{"compound": "BiRh2O5", "space_group": "Pnma", "method": "DFT (r2SCAN)", "N_6s(E_F) of Bi in states/(eV·Bi atom)": 0.10, "N_6p(E_F) of Bi in states/(eV·Bi atom)": 0.052, "N_4d(E_F) of Rh in states/(eV·Rh atom)": 0.67, "N_2p(E_F) of O in states/(eV·O atom)": 0.23}
{"compound": "Ni3Pd4Cu2", "space_group": "C2/m", "method": "DFT (r2SCAN)", "N_3d(E_F) of Ni in states/(eV·Ni atom)": 1.22, "N_4d(E_F) of Pd in states/(eV·Pd atom)": 0.44, "N_3d(E_F) of Cu in states/(eV·Cu atom)": 0.19}
{"compound": "Fe3PdSb8", "space_group": "P2/m", "method": "DFT (r2SCAN)", "N_3d(E_F) of Fe in states/(eV·Fe atom)": 0.33, "N_4d(E_F) of Pd in states/(eV·Pd atom)": 0.080, "N_5s(E_F) of Sb in states/(eV·Sb atom)": 0.013, "N_5p(E_F) of Sb in states/(eV·Sb atom)": 0.11}
{"compound": "ZrMn5P3", "space_group": "P21/m", "method": "DFT (r2SCAN)", "N_4d(E_F) of Zr in states/(eV·Zr atom)": 0.56, "N_3d(E_F) of Mn in states/(eV·Mn atom)": 0.57, "N_3p(E_F) of P in states/(eV·P atom)": 0.11}
{"compound": "La9Ru2Ir4", "space_group": "P-3c1", "method": "DFT (r2SCAN)", "N_5d(E_F) of La in states/(eV·La atom)": 0.50, "N_4f(E_F) of La in states/(eV·La atom)": 0.050, "N_4d(E_F) of Ru in states/(eV·Ru atom)": 0.27, "N_5d(E_F) of Ir in states/(eV·Ir atom)": 0.14}
{"compound": "RuIrB2", "space_group": "P-6m2", "method": "DFT (r2SCAN)", "N_4d(E_F) of Ru in states/(eV·Ru atom)": 0.48, "N_5d(E_F) of Ir in states/(eV·Ir atom)": 0.48, "N_2p(E_F) of B in states/(eV·B atom)": 0.090}
{"compound": "L21 Co2HfAl", "method": "DFT (r2SCAN)", "N_3d(E_F) of Co in states/(eV·Co atom)": 0.22, "N_5d(E_F) of Hf in states/(eV·Hf atom)": 0.20, "N_3p(E_F) of Al in states/(eV·Al atom)": 0.17}
{"compound": "Zr3FePd12", "space_group": "P4/mmm", "method": "DFT (r2SCAN)", "N_4d(E_F) of Zr in states/(eV·Zr atom)": 0.12, "N_3d(E_F) of Fe in states/(eV·Fe atom)": 0.43, "N_4d(E_F) of Pd in states/(eV·Pd atom)": 0.023}
{"compound": "Ca2Ta2O6F", "space_group": "Fd-3m", "method": "DFT (r2SCAN)", "N_3d(E_F) of Ca in states/(eV·Ca atom)": 0.032, "N_5d(E_F) of Ta in states/(eV·Ta atom)": 0.59, "N_2p(E_F) of O in states/(eV·O atom)": 0.033, "N_2p(E_F) of F in states/(eV·F atom)": 0.004}
{"compound": "ScCr2GeS6", "space_group": "R3", "method": "DFT (r2SCAN)", "N_3d(E_F) of Sc in states/(eV·Sc atom)": 0.15, "N_3d(E_F) of Cr in states/(eV·Cr atom)": 0.29, "N_4s(E_F) of Ge in states/(eV·Ge atom)": 0.25, "N_4p(E_F) of Ge in states/(eV·Ge atom)": 0.016, "N_3p(E_F) of S in states/(eV·S atom)": 0.11}
{"compound": "Fe4Rh2Pd2Pt", "space_group": "C2/m", "method": "DFT (r2SCAN)", "N_3d(E_F) of Fe in states/(eV·Fe atom)": 0.61, "N_4d(E_F) of Rh in states/(eV·Rh atom)": 0.57, "N_4d(E_F) of Pd in states/(eV·Pd atom)": 0.29, "N_5d(E_F) of Pt in states/(eV·Pt atom)": 0.27}
{"compound": "YPd2Ga3", "space_group": "P6/mmm", "method": "DFT (r2SCAN)", "N_4d(E_F) of Y in states/(eV·Y atom)": 0.49, "N_4d(E_F) of Pd in states/(eV·Pd atom)": 0.20, "N_4s(E_F) of Ga in states/(eV·Ga atom)": 0.024, "N_4p(E_F) of Ga in states/(eV·Ga atom)": 0.29}
{"compound": "EuAcPd4", "space_group": "F-43m", "method": "DFT (r2SCAN)", "N_5d(E_F) of Eu in states/(eV·Eu atom)": 0.43, "N_4f(E_F) of Eu in states/(eV·Eu atom)": 0.57, "N_6d(E_F) of Ac in states/(eV·Ac atom)": 0.66, "N_5f(E_F) of Ac in states/(eV·Ac atom)": 0.077, "N_4d(E_F) of Pd in states/(eV·Pd atom)": 0.26}
{"compound": "BiSbAs", "space_group": "C2/m", "method": "r2SCAN+rVV10", "N_6s(E_F) of Bi in states/(eV·Bi atom)": 0.012, "N_6p(E_F) of Bi in states/(eV·Bi atom)": 0.12, "N_5s(E_F) of Sb in states/(eV·Sb atom)": 0.021, "N_5p(E_F) of Sb in states/(eV·Sb atom)": 0.082, "N_4s(E_F) of As in states/(eV·As atom)": 0.025, "N_4p(E_F) of As in states/(eV·As atom)": 0.066}
{"compound": "HfRhIn5", "space_group": "P4/mmm", "method": "DFT (r2SCAN)", "N_5d(E_F) of Hf in states/(eV·Hf atom)": 0.76, "N_4d(E_F) of Rh in states/(eV·Rh atom)": 0.36, "N_5s(E_F) of In in states/(eV·In atom)": 0.064, "N_5p(E_F) of In in states/(eV·In atom)": 0.17}
{"compound": "K2Ce2PuSe6", "space_group": "C2/m", "method": "r2SCAN+rVV10", "N_5d(E_F) of Ce in states/(eV·Ce atom)": 0.031, "N_4f(E_F) of Ce in states/(eV·Ce atom)": 4.87, "N_6d(E_F) of Pu in states/(eV·Pu atom)": 0.008, "N_5f(E_F) of Pu in states/(eV·Pu atom)": 3.93, "N_4p(E_F) of Se in states/(eV·Se atom)": 0.037}
{"compound": "ZrNbSn", "space_group": "I4/mmm", "method": "DFT (r2SCAN)", "N_4d(E_F) of Zr in states/(eV·Zr atom)": 0.63, "N_4d(E_F) of Nb in states/(eV·Nb atom)": 0.60, "N_5s(E_F) of Sn in states/(eV·Sn atom)": 0.006, "N_5p(E_F) of Sn in states/(eV·Sn atom)": 0.12}
{"compound": "Ni2Al", "space_group": "C2/m", "method": "DFT (r2SCAN)", "N_3d(E_F) of Ni in states/(eV·Ni atom)": 0.50, "N_3p(E_F) of Al in states/(eV·Al atom)": 0.19}
{"compound": "Mn2FeRh9", "space_group": "P4/mmm", "method": "DFT (r2SCAN)", "N_3d(E_F) of Mn in states/(eV·Mn atom)": 0.47, "N_3d(E_F) of Fe in states/(eV·Fe atom)": 0.34, "N_4d(E_F) of Rh in states/(eV·Rh atom)": 0.96}
{"compound": "Rb2MnU2Se6", "space_group": "C2/m", "method": "r2SCAN+rVV10", "N_3d(E_F) of Mn in states/(eV·Mn atom)": 0.010, "N_6d(E_F) of U in states/(eV·U atom)": 0.066, "N_5f(E_F) of U in states/(eV·U atom)": 1.04, "N_4p(E_F) of Se in states/(eV·Se atom)": 0.050}
{"compound": "Zr2CoGe", "space_group": "Pmn21", "method": "DFT (r2SCAN)", "N_4d(E_F) of Zr in states/(eV·Zr atom)": 1.07, "N_3d(E_F) of Co in states/(eV·Co atom)": 0.65, "N_4s(E_F) of Ge in states/(eV·Ge atom)": 0.017, "N_4p(E_F) of Ge in states/(eV·Ge atom)": 0.21}
{"compound": "VCr2Pd9", "space_group": "P4/mmm", "method": "DFT (r2SCAN)", "N_3d(E_F) of V in states/(eV·V atom)": 1.85, "N_3d(E_F) of Cr in states/(eV·Cr atom)": 1.18, "N_4d(E_F) of Pd in states/(eV·Pd atom)": 0.79}
{"compound": "ZrMn6Ge6", "space_group": "P6/mmm", "method": "DFT (r2SCAN)", "N_4d(E_F) of Zr in states/(eV·Zr atom)": 0.46, "N_3d(E_F) of Mn in states/(eV·Mn atom)": 0.35, "N_4s(E_F) of Ge in states/(eV·Ge atom)": 0.018, "N_4p(E_F) of Ge in states/(eV·Ge atom)": 0.12}
{"compound": "Sc8CoAl2", "space_group": "Immm", "method": "DFT (r2SCAN)", "N_3d(E_F) of Sc in states/(eV·Sc atom)": 0.86, "N_3d(E_F) of Co in states/(eV·Co atom)": 0.30, "N_3p(E_F) of Al in states/(eV·Al atom)": 0.20}
{"compound": "Rh2BiSb", "space_group": "P21/c", "method": "DFT (r2SCAN)", "N_4d(E_F) of Rh in states/(eV·Rh atom)": 0.46, "N_6s(E_F) of Bi in states/(eV·Bi atom)": 0.058, "N_6p(E_F) of Bi in states/(eV·Bi atom)": 0.34, "N_5s(E_F) of Sb in states/(eV·Sb atom)": 0.036, "N_5p(E_F) of Sb in states/(eV·Sb atom)": 0.27}
{"compound": "Nb4Ni2N", "space_group": "Fd-3m", "method": "DFT (r2SCAN)", "N_4d(E_F) of Nb in states/(eV·Nb atom)": 0.59, "N_3d(E_F) of Ni in states/(eV·Ni atom)": 0.65, "N_2p(E_F) of N in states/(eV·N atom)": 0.058}
{"compound": "MnNiAu", "space_group": "Imm2", "method": "DFT (r2SCAN)", "N_3d(E_F) of Mn in states/(eV·Mn atom)": 0.21, "N_3d(E_F) of Ni in states/(eV·Ni atom)": 0.36, "N_5d(E_F) of Au in states/(eV·Au atom)": 0.053}
{"compound": "ScMg8Au6", "space_group": "R-3", "method": "DFT (r2SCAN)", "N_3d(E_F) of Sc in states/(eV·Sc atom)": 0.90, "N_5d(E_F) of Au in states/(eV·Au atom)": 0.032}
{"compound": "Ti4BiSb", "space_group": "I4mm", "method": "DFT (r2SCAN)", "N_3d(E_F) of Ti in states/(eV·Ti atom)": 0.70, "N_6s(E_F) of Bi in states/(eV·Bi atom)": 0.007, "N_6p(E_F) of Bi in states/(eV·Bi atom)": 0.092, "N_5s(E_F) of Sb in states/(eV·Sb atom)": 0.004, "N_5p(E_F) of Sb in states/(eV·Sb atom)": 0.083}
{"compound": "SrPdCuAs2", "space_group": "P4/nmm", "method": "DFT (r2SCAN)", "N_4d(E_F) of Sr in states/(eV·Sr atom)": 0.28, "N_4d(E_F) of Pd in states/(eV·Pd atom)": 0.52, "N_3d(E_F) of Cu in states/(eV·Cu atom)": 0.14, "N_4s(E_F) of As in states/(eV·As atom)": 0.045, "N_4p(E_F) of As in states/(eV·As atom)": 0.49}
{"compound": "Nb2Ni3Ru3", "space_group": "Pmmm", "method": "DFT (r2SCAN)", "N_4d(E_F) of Nb in states/(eV·Nb atom)": 0.32, "N_3d(E_F) of Ni in states/(eV·Ni atom)": 0.61, "N_4d(E_F) of Ru in states/(eV·Ru atom)": 0.83}
{"compound": "AuTe2Se", "space_group": "C2/m", "method": "r2SCAN+rVV10", "N_5d(E_F) of Au in states/(eV·Au atom)": 0.13, "N_5s(E_F) of Te in states/(eV·Te atom)": 0.024, "N_5p(E_F) of Te in states/(eV·Te atom)": 0.54, "N_4p(E_F) of Se in states/(eV·Se atom)": 0.59}